Sc₂PbHfO₆ in #31
functional: r²SCAN
harmonic average of the effective mass of holes over crystal directions: 1.808 m0

Sn2SSe3 in P3m1, -2.25% biaxial strain in the (0001) plane, other dimensions held
functional: mBJ
remark: doubtful
harmonic average of the effective mass of holes over crystal directions: 0.587 m0